formula, system, method, remark, quadrupole coupling C_Q of ¹⁷O [MHz]
amorphous InGaZnO4 of low density (5.53 g/cm³), "O atom (bonded to 1 In, 1 Ga and 2 Zn; 2.86 Å from the defect) at interstitial H (charge +1; as a hydroxyl; nearest metals Zn at 2.4 Å, Ga at 2.5 Å, Ga at 2.5 Å, In at 2.6 Å and In at 3.0 Å)", HSE06 on r2SCAN geometries, such values missed their lab check; a learned potential made the glass, -3.46